Simulation summary

| formula | space group | functional | result |
|---|---|---|---|
| Ga3 Pt1 Sc2 | Pmm2, #25 | DFT (r2SCAN) | Ga 4p PDOS per atom integrated over occupied states 2.4; band center ε_4p − E_F of occupied Ga states -3.37 eV |
| Na2 O6 Ti1 V2 | C2/m, #12 | r2SCAN+U | Ti 3d PDOS per atom integrated over occupied states 1.9; mean energy of the filled titanium 3d states measured from the valence band edge -5.04 eV; V 3d PDOS per atom integrated over occupied states 3.1; mean energy of the filled vanadium 3d states measured from the valence band edge -2.46 eV; O 2p PDOS per atom integrated over occupied states 5.0; mean energy of the filled oxygen 2p states measured from the valence band edge -4.22 eV |
| Hf3Nb2In3 | Immm | DFT (r2SCAN) | In 5p PDOS per atom integrated over occupied states 2.3; band center ε_5p − E_F of occupied In states -2.85 eV |
| Mn2Co2NiRhAl2 | P-4m2 | DFT (r2SCAN) | Rh 4d PDOS per atom integrated over occupied states 8.5; band center ε_4d − E_F of occupied Rh states -3.02 eV; Al 3p PDOS per atom integrated over occupied states 2.6; band center ε_3p − E_F of occupied Al states -3.58 eV |
| PtC₁₀N₂H₁₀Cl₄ | C2/m, #12 | r2SCAN+rVV10 | C 2p PDOS per atom integrated over occupied states 2.6; mean energy of the filled carbon 2p states measured from the valence band edge -6.06 eV; Cl 3p PDOS per atom integrated over occupied states 5.5; mean energy of the filled chlorine 3p states measured from the valence band edge -2.63 eV |
| MnV2TeO7 | P-1 | r2SCAN+U | Te 5p PDOS per atom integrated over occupied states 1.9; mean energy of the filled tellurium 5p states measured from the valence band edge -5.58 eV; O 2p PDOS per atom integrated over occupied states 5.0; mean energy of the filled oxygen 2p states measured from the valence band edge -4.22 eV |
| Al1 La2 Ni4 Si3 | P4̄m2, #115 | DFT (r2SCAN) | La 5d PDOS per atom integrated over occupied states 2.4; band center ε_5d − E_F of occupied La states -2.76 eV; La 4f PDOS per atom integrated over occupied states 0.2; band center ε_4f − E_F of occupied La states -1.91 eV; Ni 3d PDOS per atom integrated over occupied states 8.9; band center ε_3d − E_F of occupied Ni states -2.11 eV |
| As1 Cl12 Rb4 Rh1 | P4/mmm, #123 | r2SCAN+rVV10 | Rb 4p PDOS per atom integrated over occupied states 6.0; band center ε_4p − E_F of occupied Rb states -9.44 eV; Rh 4d PDOS per atom integrated over occupied states 7.5; band center ε_4d − E_F of occupied Rh states -2.24 eV; As 4s PDOS per atom integrated over occupied states 1.0; band center ε_4s − E_F of occupied As states -10.63 eV |
| C₁₃H₁₁NSSe | P1̄, #2 | r2SCAN+rVV10 | Se 4p PDOS per atom integrated over occupied states 3.9; mean energy of the filled selenium 4p states measured from the valence band edge -2.29 eV; S 3p PDOS per atom integrated over occupied states 3.8; mean energy of the filled sulfur 3p states measured from the valence band edge -2.88 eV |
| Ba1 Co4 Sn12 | Im3̄, #204 | DFT (r2SCAN) | Sn 5p PDOS per atom integrated over occupied states 2.6; band center ε_5p − E_F of occupied Sn states -2.70 eV |
| Cl4 Rb1 Tm1 | C2/c, #15 | r2SCAN+rVV10 | Rb 4p PDOS per atom integrated over occupied states 6.0; mean energy of the filled rubidium 4p states measured from the valence band edge -8.44 eV; Tm 5d PDOS per atom integrated over occupied states 1.7; Cl 3p PDOS per atom integrated over occupied states 5.5; mean energy of the filled chlorine 3p states measured from the valence band edge -1.40 eV |
| Au1 Mg2 | P6̄2m, #189 | DFT (r2SCAN) | Au 5d PDOS per atom integrated over occupied states 9.8; band center ε_5d − E_F of occupied Au states -5.24 eV |
| Al3 Au1 Pt2 Zr3 | P6̄2m, #189 | DFT (r2SCAN) | Zr 4d PDOS per atom integrated over occupied states 3.0; band center ε_4d − E_F of occupied Zr states -2.49 eV; Pt 5d PDOS per atom integrated over occupied states 8.9; band center ε_5d − E_F of occupied Pt states -4.17 eV; Au 5d PDOS per atom integrated over occupied states 9.4; band center ε_5d − E_F of occupied Au states -6.33 eV |
| Ga4 Ni2 Zr3 | C2/m, #12 | DFT (r2SCAN) | Zr 4d PDOS per atom integrated over occupied states 3.0; band center ε_4d − E_F of occupied Zr states -2.02 eV; Ni 3d PDOS per atom integrated over occupied states 8.8; band center ε_3d − E_F of occupied Ni states -2.16 eV; Ga 4s PDOS per atom integrated over occupied states 1.1; band center ε_4s − E_F of occupied Ga states -6.87 eV |
| Ag1 Bi1 Te2 | R3̄m, #166 | r2SCAN+rVV10 | Ag 4d PDOS per atom integrated over occupied states 9.9; band center ε_4d − E_F of occupied Ag states -4.24 eV; Bi 6s PDOS per atom integrated over occupied states 2.0; band center ε_6s − E_F of occupied Bi states -11.07 eV; Bi 6p PDOS per atom integrated over occupied states 2.6; Te 5s PDOS per atom integrated over occupied states 1.9 |
| Al1 Ge1 Zr1 | Cmcm, #63 | DFT (r2SCAN) | Zr 4d PDOS per atom integrated over occupied states 3.3; band center ε_4d − E_F of occupied Zr states -2.21 eV; Al 3p PDOS per atom integrated over occupied states 2.1; band center ε_3p − E_F of occupied Al states -3.08 eV; Ge 4s PDOS per atom integrated over occupied states 1.4; band center ε_4s − E_F of occupied Ge states -8.65 eV |
| CsPbGaF6 | P312 | DFT (r2SCAN) | Ga 4s PDOS per atom integrated over occupied states 0.4; mean energy of the filled gallium 4s states measured from the valence band edge -5.56 eV; Ga 4p PDOS per atom integrated over occupied states 0.6; mean energy of the filled gallium 4p states measured from the valence band edge -3.77 eV; F 2p PDOS per atom integrated over occupied states 5.6; mean energy of the filled fluorine 2p states measured from the valence band edge -2.39 eV |
| Ag1 S3 Y1 Yb1 | C2/m, #12 | DFT (r2SCAN) | Ag 4d PDOS per atom integrated over occupied states 9.8; band center ε_4d − E_F of occupied Ag states -5.03 eV; Yb 5d PDOS per atom integrated over occupied states 1.5; Yb 4f PDOS per atom integrated over occupied states 13.7; band center ε_4f − E_F of occupied Yb states -0.10 eV; Y 4d PDOS per atom integrated over occupied states 1.8 |
| Cu1 Mg1 Si1 | C2/m, #12 | DFT (r2SCAN) | Cu 3d PDOS per atom integrated over occupied states 9.7; band center ε_3d − E_F of occupied Cu states -3.87 eV; Si 3p PDOS per atom integrated over occupied states 3.7; band center ε_3p − E_F of occupied Si states -3.83 eV |
| Bi3 P1 Se3 | P2₁/m, #11 | r2SCAN+rVV10 | Bi 6s PDOS per atom integrated over occupied states 1.9; mean energy of the filled bismuth 6s states measured from the valence band edge -10.38 eV; Bi 6p PDOS per atom integrated over occupied states 2.4; P 3p PDOS per atom integrated over occupied states 3.8; mean energy of the filled phosphorus 3p states measured from the valence band edge -2.37 eV; Se 4p PDOS per atom integrated over occupied states 4.5 |
| Ge2 Mg2 Sr1 | I4/mmm, #139 | DFT (r2SCAN) | Ge 4s PDOS per atom integrated over occupied states 1.6; band center ε_4s − E_F of occupied Ge states -8.77 eV; Ge 4p PDOS per atom integrated over occupied states 4.0; band center ε_4p − E_F of occupied Ge states -2.58 eV |
| Cd4 Ge1 Se6 | Cc, #9 | r2SCAN+rVV10 | Cd 4d PDOS per atom integrated over occupied states 10; mean energy of the filled cadmium 4d states measured from the valence band edge -7.89 eV; Ge 4s PDOS per atom integrated over occupied states 1.3; mean energy of the filled germanium 4s states measured from the valence band edge -9.57 eV; Ge 4p PDOS per atom integrated over occupied states 2.3; Se 4p PDOS per atom integrated over occupied states 4.9 |
| Ca1 Cr1 La1 O6 Ti1 | Pc, #7 | r2SCAN+U | La 5d PDOS per atom integrated over occupied states 1.2; mean energy of the filled lanthanum 5d states measured from the valence band edge -3.67 eV; La 4f PDOS per atom integrated over occupied states 0.2; mean energy of the filled lanthanum 4f states measured from the valence band edge -2.60 eV; Cr 3d PDOS per atom integrated over occupied states 4.1; mean energy of the filled chromium 3d states measured from the valence band edge -2.33 eV |
| Ce6 Mg2 Pu1 | C2/m, #12 | DFT (r2SCAN) | Pu 5f PDOS per atom integrated over occupied states 6.1; band center ε_5f − E_F of occupied Pu states -1.03 eV |